Calculated properties

crystal & space group & case & functional & remark & surface energy [J/m²] \\
\hline
Co$_2$NiV & #166 & (0001) slab, film thickness 12.0 Å & r²SCAN & doubtful & 2.68 \\
AuPtRhTi & #119 & (100) slab, film thickness 7.9 Å & PET-MAD-S 1.6 (machine-learned potential) & - & 2.12 \\
Y4AgIn & P4/mmm & (110) surface, 5.0 Å film & HSE06 & doubtful: it includes the strain energy of another functional's geometry & 0.93 \\
BrTe$_2$ThTl & #11 & (010) slab, film thickness 4.4 Å & r2SCAN+SOC & doubtful: it includes the strain energy of another functional's geometry & 0.28 \\
AlIr$_2$SbTa$_2$ & #122 & (110) slab, film thickness 10.7 Å & r2SCAN+D3(BJ)-ATM & - & 2.59 \\
Zr8Cu & I4/mmm & (100) surface, 18.9 Å film & PBEsol & - & 1.89 \\
PtZn$_2$Zr & #216 & (110) slab, film thickness 6.7 Å & SevenNet-l3i5 (machine-learned potential) & - & 0.78 \\
FrGaS$_2$ & #15 & (001) slab, film thickness 8.2 Å & PET-MAD-S 1.6 (machine-learned potential) & - & 0.42 \\
RhSc$_3$ & #62 & (010) slab, film thickness 12.6 Å & r2SCAN+SOC & doubtful: it includes the strain energy of another functional's geometry & 1.36 \\
CuIr$_4$ & #87 & (101) slab, film thickness 9.6 Å & r²SCAN & - & 2.96 \\
N$_3$TaZr & #62 & (100) slab, film thickness 8.6 Å & PET-MAD-S 1.6 (machine-learned potential) & - & 1.24 \\
CoPt$_8$ & #139 & (100) slab, film thickness 8.2 Å & PBEsol & - & 2.43 \\
Ca2PdH4 & I4/mmm & (100) surface, 7.0 Å film & r²SCAN & - & 0.92 \\
Ti4TaAl5 & P4/mmm & (110) surface, 7.9 Å film & MACE-MPA-0 (machine-learned potential) & - & 1.69 \\
C$_2$HfSi & #26 & (010) slab, film thickness 18.6 Å & r²SCAN & - & 2.24 \\
SrPb2Te3 & P-3m1 & (11-20) surface, 4.6 Å film & r²SCAN & - & 0.29 \\
CdInLiSe$_3$ & #8 & (010) slab, film thickness 4.2 Å & MACE-MPA-0 (machine-learned potential) & - & 0.27 \\
GaPdRhZn & #99 & (110) slab, film thickness 6.4 Å & HSE12 & doubtful: it includes the strain energy of another functional's geometry & 1.44 \\
Cd$_2$KNaSb$_2$ & #164 & (11$\bar{2}$0) slab, film thickness 9.6 Å & LDA & doubtful: it includes the strain energy of another functional's geometry & 0.37 \\
AlGa$_3$N$_4$ & #160 & (11$\bar{2}$0) slab, film thickness 7.9 Å & PBEsol & - & 2.06 \\
Ag8In2Sn & C2/m & (110) surface, 8.1 Å film & r²SCAN & - & 0.87 \\
LaPtPdGa2 & P4/nmm & (100) surface, 8.6 Å film & HSE12s & doubtful: it includes the strain energy of another functional's geometry & 1.17 \\
BeZn3S4 & I-42m & (100) surface, 5.2 Å film & r2SCAN+rVV10 & - & 1.60 \\
AgPt$_2$Te$_3$ & #164 & (0001) slab, film thickness 5.2 Å & r2SCAN+SOC & doubtful: it includes the strain energy of another functional's geometry & 0.19 \\
Cr$_4$FeNb$_5$ & #123 & (101) slab, film thickness 6.0 Å & SevenNet-l3i5 (machine-learned potential) & - & 2.28 \\
Ag$_2$I$_4$Te & #87 & (101) slab, film thickness 11.0 Å & r²SCAN & - & 0.09 \\
CaPb & #123 & (110) slab, film thickness 20.1 Å & SOGGA & doubtful: it includes the strain energy of another functional's geometry & 0.59 \\
W2Rh3Zn & P4/mmm & (110) surface, 7.8 Å film & r²SCAN & - & 2.83 \\
LuZn$_2$ & #74 & (110) slab, film thickness 3.7 Å & HISS & doubtful: it includes the strain energy of another functional's geometry & 1.50 \\
AgCu$_3$ & #129 & (001) slab, film thickness 13.7 Å & MACE-MPA-0 (machine-learned potential) & - & 0.73 \\
AuIn$_5$Pd$_6$ & #71 & (001) slab, film thickness 20.5 Å & PBEsol & - & 1.00 \\
Fe$_2$MnNi & #139 & (100) slab, film thickness 3.5 Å & HISS & doubtful: it includes the strain energy of another functional's geometry & 0.76 \\